First-principles data

| formula | space group | case | method | remark | result |
|---|---|---|---|---|---|
| initially clean Mo(110) with 4.8 S atoms added per nm² | - | recoil ejection of MoS from the surface, single trajectory, E$_{recoil}$ = 11.47 eV, whole-group kick of MoS (shared ligands counted) outward along the normal, 10 Mo-Mo + 1 Mo-S + 2 S-Mo anchoring bonds, Mo depth 1.74 Å below the highest atom, 0.84 nm² cell at 0 K | r2SCAN molecular dynamics | - | surface-normal KE of MoS at 13.99 fs 9.73 eV; surface-normal KE of MoS at 27.81 fs 7.67 eV; surface-normal KE of MoS at 42.6 fs 6.08 eV; surface-normal KE of MoS at 59.45 fs 4.81 eV; surface-normal KE of MoS at 79.73 fs 3.59 eV; surface-normal KE of MoS at 105.84 fs 2.42 eV |
| bixbyite Y$_{2}$O$_{3}$ | - | P atom occupying an O lattice site ($\mathrm{P_{O}}$), under the most favourable growth conditions for the dopant, Δμ_P = -0.07 eV and Δμ_O = -4.01 eV relative to the elemental phases | r2SCAN with HSE06 band edges | an unsure finite-size correction; not checked against measurements | defect formation energy at the valence band maximum (q = +7) -11.41 eV; defect formation energy at the valence band maximum (q = +6) -9.85 eV |
| oxygen vacancy near the SiO$_{2}$/Si(110) interface | - | at a depth of 3.4 Å in amorphous SiO$_{2}$ from interface 2, 2-fold coordinated by Si | HISS | one site in one model; shallow levels aren't counted | stable charge q for E$_{V}$ ≤ E$_{F}$ ≤ E$_{C}$ of Si 0.00 e |
| Ir(111) (clean) | - | band of the Ir-C stretch of CH2 bonded to C and Ir (one mode per cell) at the reacting site after the step ZnEt2 → ZnEt* + Et*, slab model with a cell area of 1.0 nm² | rev-vdW-DF2 | not checked against measurements; the product may have lower forms | IR band intensity per simulation cell (electric field along the surface normal) 0.2 km/mol |
| gaseous CoCp(C2H4) | - | name: (cyclopentadienyl)(ethylene)cobalt | G0W0@ωB97X-D3(BJ)//ωB97X-D3(BJ) | not checked against measurements | ionisation energy of occupied level 1, counted from the highest, degenerate levels grouped 7.5 eV; ionisation energy of occupied level 2, counted from the highest, degenerate levels grouped 7.6 eV; ionisation energy of occupied level 3, counted from the highest, degenerate levels grouped 7.8 eV; ionisation energy of occupied level 4, counted from the highest, degenerate levels grouped 8.1 eV; ionisation energy of occupied level 5, counted from the highest, degenerate levels grouped 8.2 eV; ionisation energy of occupied level 6, counted from the highest, degenerate levels grouped 8.8 eV |
| reaction HfH(cyclo[CCHCHCHCH])(NH)Cl* → Hf(cyclo[CCHCHCHCH])(NH)Cl* + H* on Hf/N-terminated HfN(100) | - | - | optB88-vdW//rev-vdW-DF2 | this method puts whole depositions too far uphill | Δ$_{r}$E for separately adsorbed species 0.37 eV |
| nitrogen dangling bond with three Ga neighbours plus an added F atom, near the interface of Si$_{3}$N$_{4}$ grown on the polar faces of GaN | - | 1.0 Å into the GaN from its (000-1) nitrogen-face interface with Si$_{3}$N$_{4}$ (interface 2) | r2SCAN meta-GGA | one site in one model; the site was built around H, so may be tight; a lower structure may be missing; the passivant doesn't stay bonded at the defect; the defect moves or rebonds away from this site; its depth differs with its charge; not checked against measurements | ΔE$_{b}$ (positive if bound) with respect to F_i 4.9 Å deep in the GaN, E$_{F}$ at midgap(GaN) 2.00 eV; fluorine binding energy (> 0 if bound) relative to the interstitial 4.9 Å within GaN, E$_{F}$ at the CBM of GaN 1.77 eV |
| antipolar orthorhombic (Pbca) ZrO$_{2}$ with Mg on 3.12% of cation sites, compensating vacancies on 1.56% and uncompensated vacancies on 3.12% of O sites | - | unstressed, disorder represented by a single Zr$_{31}$MgO$_{61}$ quasirandom cell | DFT-LDA | not checked against measurements | total energy difference with respect to the polar Pca2_1 polymorph -10.2 meV per formula unit |
| α-Al2O3 | R-3c | Ca on Al's site next to Si on Al's site, charge -2, C1 symmetry, atom: the defect's Si, with 3 O as neighbours | r2SCAN meta-GGA | - | highest single-atom vibrational wavenumber with all other atoms frozen 601 cm-1; single-atom vibrational frequency along the axis of intermediate stiffness with all other atoms frozen 565 cm-1; lowest vibrational wavenumber from the single-atom partial Hessian (all other atoms frozen) 488 cm-1 |
| amorphous indium gallium zinc oxide with an atomic ratio of In:Ga:Zn = 1:2:1 | - | O atom (bonded to 1 In, 1 Ga and 1 Zn; 3.94 Å from the defect) at interstitial H (charge -1; as a hydroxyl; nearest metals In at 2.6 Å, In at 2.6 Å, Ga at 2.7 Å, Ga at 2.8 Å and Ga at 3.0 Å) | LAK on r2SCAN geometries | such values missed their lab check; a learned potential made the glass; metals trap two of the electrons, and in HSE06 such forms are almost never as stable as charge +1; includes a lasting rearrangement of the glass | NQCC C_Q for ¹⁷O -4.44 MHz |
| B on the Si site at the tetragonal MoSi$_{2}$(110)/Ti(0001) coincidence interface | - | interfacial solute density of one atom per 0.71 nm², 4:9 surface cells in coincidence at 0.1°, titanium layer strained by 2.8% and 2.5% | DFT (PBEsol) | the same calculation in r2SCAN missed its lab check; an idealized interface, with no sites tried inside the Ti; a lower structure may exist; a lower, rearranged form isn't counted; the conductor would break within itself first | ΔW$_{sep}$ per solute atom (Rice-Wang), solute on the MoSi$_{2}$ fracture surface, negative for embrittlement 0.81 eV |
| amorphous indium gallium zinc oxide with an atomic ratio of In:Ga:Zn = 3:2:1 | - | O atom (bonded to 2 In and 1 Ga; 2.32 Å from the defect) at interstitial H (charge +1; as a hydroxyl; nearest metals In at 2.3 Å, In at 2.5 Å, In at 2.6 Å, Zn at 2.7 Å and In at 2.8 Å) | LAK on r2SCAN geometries | such values missed their lab check; a learned potential made the glass | NQCC C_Q for ¹⁷O 5.18 MHz |
| O vacancy with added N near the amorphous HfO$_{2}$/amorphous SiO$_{2}$ interface | - | distance from interface 1 into the amorphous HfO$_{2}$: 2.0 Å | r2SCAN meta-GGA | one site in one model; shallow levels aren't counted; the passivant doesn't stay bonded at the defect; the defect moves or rebonds away from this site; a nearby site is lower; a lower state of another sort isn't counted; includes a wider rearrangement of the stack; a more oxidized form may be more stable | stable charge state at the a-HfO$_{2}$ VBM 5 e; q(E$_{F}$ = E$_{CBM}$), a-HfO$_{2}$ -1 e |
| uncovered Pt(111) surface | - | reaction Pt(MeCp)Me3 → C9H15Pt* + H* (dissociative adsorption), 1.07 nm² simulation cell | rev-vdW-DF2//r2SCAN+rVV10 | not checked against measurements; its electronic state is in doubt | E(product) − E(separated reactants) -1.35 eV; ΔE$_{rxn}$ from the separated reactants to the product, at the most favourable site found -1.41 eV |
| gas-phase dissociative ionization e⁻ + LaCl3(PMe3) → LaCl3⁺ + PMe3 + 2 e⁻ | - | - | PBE0-D3(BJ)//ωB97X-D3(BJ) | not checked against measurements | 0 K thermochemical limit for the reaction 11.28 eV |
| monoclinic HfO$_{2}$ | - | S–W complex ($\mathrm{S_{O}}$–$\mathrm{W_{Hf}}$), charge 0, spin 1, on the O site with 3 Hf at a mean 2.08 Å, about C1 symmetry, nucleus: Hf with 7 O at 2.04 to 2.25 Å, 3.34 Å from the atom with the most spin | HSE06 hybrid DFT | hardly checked against measurements for such a metal; the isotropic part lacks core polarization | smallest-magnitude principal value of the ¹⁷⁷Hf hyperfine tensor 8.19 MHz; ¹⁷⁷Hf HFC principal value A$_{ii}$ (second largest in magnitude) 8.74 MHz; ¹⁷⁷Hf HFC principal value A$_{ii}$ (greatest in magnitude) 9.21 MHz |